Calculated properties

When Hf2ZrCrC4 (space group C2/m) is calculated with vdW-DF-C09, the DOS within ~0.2 eV of EF is 0.358 states/eV per atom, the spin polarization P close to the Fermi level is 48.37 % and the maximum spin magnetic moment on a single atom is 1.786 μ_B.